First-principles data

formula; symmetry; case; functional; remark; E_surf [J m⁻²]
Cu2BeSiTe4; Pc, monoclinic; (100) facet; r2SCAN meta-GGA; may be polar; 0.41
Co5Ni2Pt5; P4/mmm, tetragonal; (111) facet; r2SCAN meta-GGA; -; 2.18